At the LAK on r2SCAN geometries level, an O atom (bonded to 2 In, 1 Ga and 1 Zn; 2.67 Å from the defect) at an O vacancy holding one H (charge -1; as H on metal; the missing O was bonded to 1 In, 1 Ga and 1 Zn; nearest metals Ga at 1.8 Å, Zn at 2.1 Å, In at 2.3 Å, Zn at 2.9 Å and Zn at 3.2 Å) in a-InGaZnO4 at a low density of 5.24 g/cm³ (remark: such values missed their lab check; a learned potential made the glass; it may ionize in a larger cell; metals trap two of the electrons, and in HSE06 such forms are almost never as stable as charge +1) shows a quadrupole coupling C_Q of ¹⁷O of 3.72 MHz.
According to HSE06 on r2SCAN geometries, an O atom (bonded to 3 Ga; to 1 In and 3 Ga without the defect; 2.65 Å from the defect) at an O vacancy (charge 0; the missing O was bonded to 1 In and 3 Ga; nearest metals In at 1.8 Å, Ga at 1.9 Å, Ga at 2.3 Å, Ga at 2.3 Å and Ga at 3.2 Å) in amorphous In-Ga mixed oxide with a molar In-to-Ga ratio of 1:2 (remark: such values missed their lab check; a learned potential made the glass) has a quadrupole coupling C_Q of ¹⁷O of 4.63 MHz.
According to r2SCAN with semicore states, an O atom (bonded to 1 In, 2 Ga and 1 Zn at 1.89 to 2.43 Å) in a-InGaZnO (In:Ga:Zn = 1:4:1) (defect-free, melt-quenched sample 2) (remark: such values missed their lab check; a learned potential made the glass) has a quadrupole coupling C_Q of ¹⁷O of 5.15 MHz.
According to r2SCAN meta-GGA, an O atom (bonded to 2 In and 2 Zn at 1.94 to 2.32 Å) in a-InGaZnO (In:Ga:Zn = 3:1:2) (defect-free, melt-quenched sample 7) (remark: such values missed their lab check; a learned potential made the glass) has a quadrupole coupling C_Q of ¹⁷O of 2.72 MHz and a field-gradient asymmetry η of 0.69.
According to LAK on r2SCAN geometries, an O atom (bonded to 1 Ga and 3 Zn; to 4 Zn without the defect; 2.93 Å from the defect) at an O vacancy (charge 0; the missing O was bonded to 2 Ga and 1 Zn; nearest metals Ga at 1.3 Å, Ga at 1.3 Å, Zn at 3.0 Å, Zn at 3.0 Å and Zn at 3.5 Å) in amorphous In-Ga-Zn oxide (In:Ga:Zn = 1:3:6) (remark: such values missed their lab check; a learned potential made the glass; includes a lasting rearrangement of the glass) has a quadrupole coupling C_Q of ¹⁷O of -2.90 MHz.
At the HSE06 on r2SCAN geometries level, an O atom (bonded to 2 Ga and 1 Zn; 2.48 Å from the defect) at an O vacancy (charge +2; the missing O was bonded to 3 Ga; nearest metals Ga at 2.0 Å, Ga at 2.1 Å, Ga at 2.2 Å, Zn at 2.7 Å and Zn at 3.1 Å) in a-InGaZnO (In:Ga:Zn = 1:2:1) (remark: such values missed their lab check; a learned potential made the glass) shows a quadrupole coupling C_Q of ¹⁷O of 5.09 MHz.
At the LAK on r2SCAN geometries level, an O atom (bonded to 3 In and 1 Zn; 2.53 Å from the defect) at an O vacancy (charge 0; the missing O was bonded to 4 In; nearest metals In at 2.2 Å, In at 2.2 Å, In at 2.4 Å, In at 2.4 Å and In at 3.1 Å) in a-InGaZnO (In:Ga:Zn = 4:2:3) (remark: such values missed their lab check; a learned potential made the glass) shows a quadrupole coupling C_Q of ¹⁷O of 5.09 MHz.
According to HSE06 on r2SCAN geometries, an O atom (bonded to 3 Ga; to 4 Ga without the defect; 2.02 Å from the defect) at an O vacancy (charge +2; the missing O was bonded to 3 Ga; nearest metals Ga at 2.2 Å, Ga at 2.3 Å, Ga at 2.7 Å, Ga at 3.3 Å and Ga at 3.8 Å) in amorphous Ga2O3 (remark: such values missed their lab check; a learned potential made the glass) has a quadrupole coupling C_Q of ¹⁷O of 4.56 MHz.
According to r2SCAN meta-GGA, an O atom (of a hydroxyl; neighbours In at 2.15 Å (which has 5 O), In at 2.20 Å (6 O), Zn at 2.27 Å (5 O); H at 0.973 Å; 0.97 Å from the defect) at interstitial H (charge +1; as a hydroxyl; nearest metals Zn at 2.3 Å, In at 2.4 Å, In at 2.5 Å, Zn at 2.6 Å and In at 3.0 Å) in a-InGaZnO (In:Ga:Zn = 5:1:6) (remark: such values missed their lab check; a learned potential made the glass) has a quadrupole coupling C_Q of ¹⁷O of -5.26 MHz and a field-gradient asymmetry η of 0.15.
At the HSE06 on r2SCAN geometries level, an O atom (bonded to 2 Ga and 2 Zn at 1.85 to 2.09 Å) in amorphous Ga-Zn mixed oxide with a molar Ga-to-Zn ratio of 1:1 (defect-free, melt-quenched sample 1) (remark: such values missed their lab check; a learned potential made the glass) shows a quadrupole coupling C_Q of ¹⁷O of 3.27 MHz.
According to HSE06 on r2SCAN geometries, an O atom (bonded to 3 In and 1 Zn; 3.46 Å from the defect) at interstitial H (charge -1; as a hydroxyl; nearest metals Zn at 2.3 Å, Zn at 2.4 Å, Ga at 2.7 Å, Zn at 2.7 Å and Ga at 2.7 Å) in a-InGaZnO (In:Ga:Zn = 2:2:1) (remark: such values missed their lab check; a learned potential made the glass; the structure isn't a minimum in HSE06; metals trap two of the electrons, and in HSE06 such forms are almost never as stable as charge +1) has a quadrupole coupling C_Q of ¹⁷O of -3.60 MHz.
According to r2SCAN meta-GGA, an O atom (bonded to 4 In; to 3 In and 1 Zn without the defect; 2.55 Å from the defect) at interstitial H (charge -1; as H on metal; nearest metals Zn at 1.7 Å, In at 2.1 Å, Ga at 2.2 Å, In at 3.2 Å and In at 3.7 Å) in a-InGaZnO (In:Ga:Zn = 4:1:1) (remark: such values missed their lab check; a learned potential made the glass; usually not the lowest form at this charge; includes a lasting rearrangement of the glass) has a quadrupole coupling C_Q of ¹⁷O of 2.98 MHz and a field-gradient asymmetry η of 0.74.
According to LAK on r2SCAN geometries, an O atom (bonded to 2 Ga at 1.78 to 1.80 Å) in amorphous In-Ga-Zn oxide (In:Ga:Zn = 3:1:1) (defect-free, quenched sample 3) (remark: such values missed their lab check; a learned potential made the glass; the sign means little, as η is near 1) has a quadrupole coupling C_Q of ¹⁷O of 4.83 MHz.
At the LAK on r2SCAN geometries level, an O atom (bonded to 3 In and 1 Zn at 1.97 to 2.22 Å) in a-InGaZnO (In:Ga:Zn = 2:1:1) (defect-free, melt-quenched sample 1) (remark: such values missed their lab check; a learned potential made the glass) shows a quadrupole coupling C_Q of ¹⁷O of -1.89 MHz.
At the r2SCAN meta-GGA level, an O atom (bonded to 1 Ga and 3 Zn; 3.85 Å from the defect) at interstitial H (charge +1; as a hydroxyl; nearest metals Ga at 2.3 Å, Zn at 2.4 Å, Ga at 3.3 Å, Zn at 3.3 Å and Zn at 3.4 Å) in a-InGaZnO (In:Ga:Zn = 1:3:2) (remark: such values missed their lab check; a learned potential made the glass; the sign means little, as η is near 1) shows a quadrupole coupling C_Q of ¹⁷O of 1.96 MHz and a field-gradient asymmetry η of 0.99.
According to r2SCAN meta-GGA, an O atom (bonded to 4 In; 3.85 Å from the defect) at interstitial H (charge -1; as a hydroxyl; nearest metals In at 2.6 Å, In at 2.6 Å, In at 3.2 Å, Ga at 3.2 Å and In at 3.3 Å) in amorphous In-Ga mixed oxide with a molar In-to-Ga ratio of 3:1 (remark: such values missed their lab check; a learned potential made the glass; it may ionize in a larger cell; metals trap two of the electrons, and in HSE06 such forms are almost never as stable as charge +1) has a quadrupole coupling C_Q of ¹⁷O of 2.30 MHz and a field-gradient asymmetry η of 0.86.
At the r2SCAN meta-GGA level, an O atom (bonded to 2 In and 1 Ga; 3.77 Å from the defect) at interstitial H (charge +1; as a hydroxyl; nearest metals In at 2.5 Å, In at 2.6 Å, Ga at 2.6 Å, In at 2.6 Å and In at 2.7 Å) in amorphous In-Ga mixed oxide with a molar In-to-Ga ratio of 2:1 (remark: such values missed their lab check; a learned potential made the glass) shows a quadrupole coupling C_Q of ¹⁷O of 6.45 MHz and a field-gradient asymmetry η of 0.28.
At the LAK on r2SCAN geometries level, an O atom (bonded to 1 Ga and 3 Zn; to 2 Ga and 2 Zn without the defect; 2.19 Å from the defect) at an O vacancy (charge +2; the missing O was bonded to 1 Ga and 3 Zn; nearest metals Zn at 2.1 Å, Zn at 2.2 Å, Zn at 2.3 Å, Ga at 2.4 Å and Zn at 3.5 Å) in amorphous Ga-Zn mixed oxide with a molar Ga-to-Zn ratio of 1:5 (remark: such values missed their lab check; a learned potential made the glass; includes a lasting rearrangement of the glass) shows a quadrupole coupling C_Q of ¹⁷O of 3.54 MHz.
According to LAK on r2SCAN geometries, an O atom (bonded to 1 Ga and 2 Zn at 1.78 to 1.93 Å) in a-InGaZnO (In:Ga:Zn = 1:1:4) (defect-free, melt-quenched sample 4) (remark: such values missed their lab check; a learned potential made the glass) has a quadrupole coupling C_Q of ¹⁷O of 4.53 MHz.
At the HSE06 on r2SCAN geometries level, an O atom (bonded to 1 In, 1 Ga and 1 Zn; to 1 In, 1 Ga and 2 Zn without the defect; 1.81 Å from the defect) at an O vacancy holding two H (charge +2; as one H on metal and a hydroxyl; the missing O was bonded to 1 In, 1 Ga and 2 Zn; nearest metals In at 2.0 Å, Zn at 2.2 Å, Zn at 2.4 Å, Ga at 2.6 Å and Zn at 3.5 Å) in a-InGaZnO (In:Ga:Zn = 1:1:2) (remark: such values missed their lab check; a learned potential made the glass; includes a lasting rearrangement of the glass) shows a quadrupole coupling C_Q of ¹⁷O of 3.34 MHz.
At the HSE06 on r2SCAN geometries level, an O atom (bonded to 2 Ga and 1 Zn; 2.43 Å from the defect) at an O vacancy holding two H (charge 0; as two H on metals; the missing O was bonded to 3 Ga; nearest metals Ga at 1.6 Å, Ga at 2.2 Å, Ga at 3.1 Å, Zn at 3.2 Å and Ga at 3.3 Å) in amorphous Ga-Zn mixed oxide with a molar Ga-to-Zn ratio of 2:1 (remark: such values missed their lab check; a learned potential made the glass; the sign means little, as η is near 1) shows a quadrupole coupling C_Q of ¹⁷O of -3.61 MHz.